First-principles data

crystal & space group & system & functional & remark & result \\
\hline
SnGe3Se3Te & Amm2, orthorhombic & -1% biaxial strain in the (100) plane & PBEsol & - & atomic volume 23.7 Å^3/atom \\
H8TiP2F6 & P-3m1 & - & SevenNet-l3i5+D3(BJ) (machine-learned potential) & - & bulk modulus 28 GPa \\
TaW7 & I4/mmm, tetragonal & - & rev-vdW-DF2 & - & density of states N(E) averaged over approximately EF ± 0.2 eV 0.385 states/eV per atom \\
Ag4SbBi & F-43m, cubic & - & PBEsol & - & enthalpy of formation 0.07 eV per atom \\
Eu2AuGe & Fm-3m, cubic & +0.75% shear strain between [001] and [110] & PBEsol & - & density of states N(E) averaged over approximately EF ± 0.2 eV 3.246 states/eV per atom; mean Fermi speed 0.795 10⁵ m/s; spin polarization near the Fermi level 87.74 %; largest single-site spin moment (m_max) 6.472 μB; strain energy 0.140 meV atom⁻¹; tangential stress 0.251 GPa \\
BaCoZnAl & R3m & - & GAM & - & density of states N(E) averaged over approximately EF ± 0.2 eV 0.760 states/eV per atom; mean Fermi speed 3.399 10⁵ m/s \\
UFe2Si2 & I4/mmm & - & PET-OMat-S (machine-learned potential) & - & polycrystalline shear modulus in the Voigt-Reuss-Hill approximation 84.73 GPa; Hill Young's modulus EH 218.2 GPa; elastic tensor component C11 242.2 GPa; elastic tensor component C12 180.0 GPa; elastic tensor component C13 97.87 GPa; elastic tensor component C33 306.4 GPa \\
BaCoZn3 & Pm-3m & - & WC & - & density of states N(E) averaged over approximately EF ± 0.2 eV 0.504 states/eV per atom \\
CaFeNiSi2 & I-4m2, tetragonal & -3% biaxial strain in the (001) plane, other dimensions held & PBEsol & - & density of states N(E) averaged over approximately EF ± 0.2 eV 0.448 states/eV per atom; strain energy 27.43 meV atom⁻¹; mean biaxial stress (tension positive) -10.57 GPa \\
Ag2PbSiO4 & I-4, tetragonal & - & HSE06 & doubtful: it includes the strain energy of another functional's geometry & enthalpy of formation -1.33 eV per atom \\
In2Ga2ZnCuO8 & Pm, monoclinic & -2% uniaxial strain along [010] & PBEsol & - & density of states N(E) averaged over approximately EF ± 0.4 eV 0.176 states/eV per atom; spin polarization near the Fermi level -78.38 %; largest single-site spin moment (m_max) 0.610 μB; strain energy 1.928 meV atom⁻¹; stress along the uniaxial loading direction (positive for tension) -2.515 GPa \\
CdHgS2 & Pmc21, orthorhombic & - & optB88-vdW & doubtful: it includes the strain energy of another functional's geometry & relative energy vs. Pna21 ordering -0.007 meV atom⁻¹ \\
TiWNiAl5 & P2 & - & PET-OMat-S (machine-learned potential) & - & atomic volume 14.8 Å^3/atom \\
InGaTe2 & I4/mcm, tetragonal & - & PBEsol & - & elastic tensor component C44 20.61 GPa; Voigt-Reuss-Hill Poisson ratio ν_VRH 0.237; longitudinal wave velocity of the polycrystalline aggregate 2.877 km/s; isotropic aggregate VS 1.690 km/s; Debye temperature derived from elastic moduli 182.8 K \\
VPd5 & Cmmm, orthorhombic & - & MEAM (force field) & - & polycrystalline shear modulus in the Voigt-Reuss-Hill approximation 59.62 GPa; Hill Young's modulus EH 163.6 GPa; Voigt-Reuss-Hill Poisson ratio ν_VRH 0.372; longitudinal wave velocity of the polycrystalline aggregate 5.136 km/s; isotropic aggregate VS 2.320 km/s; Debye temperature derived from elastic moduli 318.9 K \\
BaZnGa2Ge & F222, orthorhombic & I-4m2 order & r2SCAN & - & atomic volume 22.2 Å^3/atom \\
Hf4Ru5Zn & P4/mmm, tetragonal & - & optB88-vdW & - & atomic volume 16.3 Å^3/atom \\
Rb2CaZn2S4 & C2/m, monoclinic & - & PBEsol & - & conduction-band effective mass 0.27 m0 \\
Ca3MgTe4O16 & C2, monoclinic & - & PBEsol & - & conduction-band effective mass 0.43 m0 \\
Pb3MoO6 & C2/m, monoclinic & - & LDA & - & orientationally averaged effective hole mass (harmonic average) 0.607 m0 \\
Co2Ag3Cu3 & Amm2 & +1.5% shear strain between [010] and [001] & PBEsol+DMFT & - & maximum dynamically screened moment of a d shell in the paramagnetic state 1.311 μB; largest instantaneous d-shell moment m_inst 1.715 μB; quasiparticle mass enhancement 3.679 \\
PbGe7 & P-4m2 & - & PET-OMat-S (machine-learned potential) & - & enthalpy of formation 0.10 eV per atom \\
inverse Heusler Mn2CoSi & - & - & r2SCAN & - & total magnetic moment per atom 1.94 μB/atom \\
D022 VNi3 & I4/mmm & - & RPA@PBEsol & doubtful: it includes the strain energy of another functional's geometry & enthalpy of formation -0.22 eV per atom \\